We ran DFT (PBEsol) on tetragonal HfMoNb (space group P4/nmm, no. 129) and found that its formation energy is -0.05 eV per atom.